Calculated properties

At the r²SCAN level, a Ga dangling bond (backed by three N) with added F near the interface of SiO2 on the polar faces of GaN (interface 1 (SiO2 on Ga-polar GaN(0001)), 0.6 Å into the GaN) (remark: one site in one model; shallow levels aren't counted; a lower structure may be missing) shows a stable charge across the gap of GaN of 0.00 e. At the HSE06 level, a Ga dangling bond (backed by three N) with added OH near the interface of Al2SiO5 on GaN(0001) (interface 1 (Al2SiO5 on Ga-polar GaN(0001)), 0.8 Å into the GaN) (remark: one site in one model; shallow levels aren't counted; a lower structure may be missing; the passivant also bonds to other atoms) shows a stable charge across the gap of GaN of 0.00 e.